Simulation summary

[r²SCAN] tetragonal MgV2O5(SO4) (P4/nmm, no. 129): net spin moment = 0.00 μB per atom
[r²SCAN] tetragonal Ta2NiH2 (I-4, no. 82) (remark: the magnetic order is undecided): net spin moment = 0.11 μB per atom
[r²SCAN] tetragonal SrCaSb (I4/mmm, no. 139): net spin moment = 0.00 μB per atom
[r²SCAN] rock-salt strontium telluride (Fm-3m, no. 225): net spin moment = 0.00 μB per atom
[r²SCAN+rVV10] trigonal K2RhC2 (P-3m1, no. 164): net spin moment = 0.00 μB per atom
[r²SCAN] hexagonal ScOsP (P-62m, no. 189): net spin moment = 0.00 μB per atom
[r²SCAN] orthorhombic MoRhSi (Pnma, no. 62): net spin moment = 0.00 μB per atom
[r²SCAN] orthorhombic KInCl2F2 (Cmcm, no. 63): net spin moment = 0.00 μB per atom
[r²SCAN] monoclinic Sr2ZnBeF8 (P2_1, no. 4): net spin moment = 0.00 μB per atom
[r²SCAN] tetragonal LiNi2Al5 (I4/mmm, no. 139): net spin moment = 0.00 μB per atom
[r²SCAN+rVV10] Na3NdBi2 (P-3m1) (remark: 4f moments left out): net spin moment = 0.00 μB per atom
[r²SCAN+rVV10] tetragonal Rb2ScAlAs4 (P4_2/m, no. 84): net spin moment = 0.00 μB per atom
[r²SCAN] rhombohedral ScThN2 (R-3m, no. 166): net spin moment = 0.00 μB per atom
[r²SCAN] orthorhombic Nb3O7F (Cmm2, no. 35): net spin moment = 0.00 μB per atom
[PBE] CeCu2In (Fm-3m): net spin moment = 0.00 μB per atom
[r²SCAN] tetragonal LaGaSiO (P4/nmm, no. 129): net spin moment = 0.00 μB per atom
[HSE06] orthorhombic SrCaGe (Pnma, no. 62): net spin moment = 0.00 μB per atom
[r²SCAN] tetragonal YScCo4Ge2Si2 (P4/mmm, no. 123): net spin moment = 0.00 μB per atom
[r²SCAN+rVV10] α-sodium antimony disulfide: net spin moment = 0.00 μB per atom
[r²SCAN+rVV10] hexagonal CdTlSb (P6_3/mmc, no. 194): net spin moment = 0.00 μB per atom
[r²SCAN+rVV10] monoclinic BaSi7 (C2/m, no. 12): net spin moment = 0.00 μB per atom
[r²SCAN] cubic Li7Zn5Ge3 (P-43m, no. 215): net spin moment = 0.00 μB per atom
[r²SCAN] orthorhombic potassium metatitanate (Cmcm, no. 63): net spin moment = 0.00 μB per atom
[r²SCAN] triclinic Na2Au8InAl7 (P1, no. 1): net spin moment = 0.00 μB per atom